According to r2SCAN+rVV10 on rescaled r2SCAN geometries, Cl bound to a monovacancy in Ag (elemental silver) (space group Fm3̄m) (vacancies in equilibrium, under 1 bar of Cl2, if no compound forms) (remark: not checked against measurements) has a log10 of the equilibrium concentration of dissolved Cl in atoms per host atom at 400 °C of -2.6 and a log10 of the equilibrium concentration of dissolved Cl in atoms per host atom at 800 °C of -2.9. According to r2SCAN, interstitial Cl (Clᵢ) in Mo₃Si (trimolybdenum silicide) (space group Pm3̄n) (under 1 bar of Cl2, if no compound forms) (remark: not checked against measurements) has a log10 of the equilibrium concentration of dissolved Cl in atoms per host atom at 100 °C of -108.3, a log10 of the equilibrium concentration of dissolved Cl in atoms per host atom at 400 °C of -62.0 and a log10 of the equilibrium concentration of dissolved Cl in atoms per host atom at 800 °C of -40.5. According to PBEsol on rescaled r2SCAN geometries, interstitial Cl (Clᵢ) in Nb (niobium metal) (space group Im3̄m) (under 1 bar of Cl2, if no compound forms) (remark: not checked against measurements) has a log10 of the equilibrium concentration of dissolved Cl in atoms per host atom at 100 °C of -16.2, a log10 of the equilibrium concentration of dissolved Cl in atoms per host atom at 400 °C of -11.0 and a log10 of the equilibrium concentration of dissolved Cl in atoms per host atom at 800 °C of -8.5. According to PBEsol on rescaled r2SCAN geometries, interstitial Cl in W2C (space group P-31m) (under 1 bar of Cl2, if no compound forms) (remark: not checked against measurements) has a log10 of the equilibrium concentration of dissolved Cl in atoms per host atom at 100 °C of -76.4, a log10 of the equilibrium concentration of dissolved Cl in atoms per host atom at 400 °C of -44.9 and a log10 of the equilibrium concentration of dissolved Cl in atoms per host atom at 800 °C of -30.1. According to r2SCAN+rVV10 on rescaled r2SCAN geometries, interstitial Cl (Clᵢ) in ZrSi₂ (zirconium disilicide) (space group Cmcm) (Cl takes a site of Si and pushes that atom out, under 1 bar each of HCl and H2, if no compound forms) (remark: not checked against measurements) has a log10 of the equilibrium concentration of dissolved Cl in atoms per host atom at 100 °C of -68.0, a log10 of the equilibrium concentration of dissolved Cl in atoms per host atom at 400 °C of -39.8 and a log10 of the equilibrium concentration of dissolved Cl in atoms per host atom at 800 °C of -26.6. At the r2SCAN+rVV10 on rescaled r2SCAN geometries level, interstitial Cl (Clᵢ) in HfN (hafnium mononitride) (space group Fm3̄m) (Cl takes a site of N and pushes that atom out, under 1 bar each of HCl and H2, if no compound forms) (remark: not checked against measurements; the small cell strains the interstitial, raising its energy) shows a log10 of the equilibrium concentration of dissolved Cl in atoms per host atom at 100 °C of -116.5, a log10 of the equilibrium concentration of dissolved Cl in atoms per host atom at 400 °C of -66.8 and a log10 of the equilibrium concentration of dissolved Cl in atoms per host atom at 800 °C of -43.6.